Calculated properties

At the PBEsol at r²SCAN's lattice level, a Si_{Ge} center in α-quartz GeO2 (C2-symmetric defect with net charge 0) shows a mean Si–O distance (defect Si to 4 O neighbours) of 1.636 Å.